[optB88-vdW//rev-vdW-DF2] reaction Al(CH3CH(CH2)CH3)(Me-amd)* → Al(CH3CH(CH2)CH3)* + Me-amd* on Al-terminated θ-CuAl2(001), Me-amd: N,N'-dimethylacetamidinate (remark: this method puts whole depositions too far uphill): reaction energy for separately adsorbed reactants and products = 0.25 eV
[ωB97M-V//ωB97X-D3(BJ)] the gas-phase dissociative ionization e⁻ + CrBr4 → CrBr3⁺ + Br + 2 e⁻ (remark: not checked against measurements; the double hybrid and the other functionals disagree; a ground state's spin is unsure; spin-contaminated): thermochemical reaction threshold ΔE(0 K) = 11.62 eV
[r²SCAN+rVV10] BCl3 adsorbed on Si(100)-(2×1), with one F on each dimer atom, coverage 0.85 per nm², reacted: split into BFCl2 (with F from the surface, unbound) and Cl (on Si), 1 B-Cl bond opened (remark: not checked against measurements; other products may be lower): energy of reactive adsorption from the gas phase, negative for exothermic adsorption = -0.74 eV
[RPBE//rev-vdW-DF2] Mo(PF3)6(a) → Mo(PF3)5(a) + PF3(a) at the Si-terminated MoSi2(112) surface, tetragonal polymorph: apparent activation energy relative to the gas-phase reactant = 1.97 eV
[PBE0-D3(BJ)//ωB97X-D3(BJ)] gaseous Mn(OAc)2, name: bis(acetato)manganese (remark: not checked against measurements): IP_vert = 9.38 eV, adiabatic IP = 7.88 eV
[a collision-limit estimate on ωB97M(2)//PBE0-D3(BJ)] gas-phase reaction [RhCl(PF3)2]2 → 2 RhCl(PF3)2 (remark: not checked against measurements): upper limit of log10 k∞ (k∞ in s⁻¹) at 200 °C = -6.4, upper limit of log10 k∞ (k∞ in s⁻¹) at 300 °C = -1.6, upper limit of log10 k∞ (k∞ in s⁻¹) at 400 °C = 1.8
[r²SCAN+rVV10] (101) surface of α-cristobalite SiO2 with 4.9 Q³ silanols/nm², band of the bend of OH bonded to Si (mixed with the motion of the slab's own bonds; one mode per cell) at the reacting site before the step O-MoCl4* + H2O → O-MoCl3(OH)* + HCl (earlier: MoCl5 binds at O-H and loses Cl as HCl), 1.6 nm² surface cell: proportion of the band due to the named motion = 65 %
[r²SCAN with HSE06 band edges + a polaron self-interaction correction] HfZrO4 [Cmmm, no. 65], Na dopant on a Hf site (remark: the host's gap may be too narrow; the carriers probably lie mostly on the host's atoms): transition level ε(2-/3-) measured from the VBM = 1.08 eV, transition level ε(2-/3-) measured down from the CBM = 4.21 eV